Computed values

When Ga on Si's site next to interstitial Cr in diamond cubic Si in Fd-3m (charge +1, spin 2, about Cs symmetry, nucleus: Si with 4 Si at 2.33 to 2.41 Å and 1 Cr at 2.54 Å, 2.54 Å from the atom with the most spin) is calculated with PBEsol on HSE06 geometries (remark: the isotropic part lacks core polarization), the ²⁹Si a_iso is 5.69 MHz and the b(²⁹Si) (A∥ = a + 2b) is -0.84 MHz.
We ran DD-PBE0 on HSE06 geometries on the P-Sc pair (PC–ScSi) in 4H-silicon carbide in #186 (4H polytype, charge +1, spin 1/2, on the quasi-cubic site of C and the quasi-cubic site of Si, about Cs symmetry, nucleus: Si with 4 C at 1.87 to 1.89 Å, 4.48 Å from the atom with the most spin, mean of 2 alike) (remark: the isotropic part lacks core polarization) and found that its ²⁹Si a_iso is -5.06 MHz and its b(²⁹Si) (A∥ = a + 2b) is -2.50 MHz.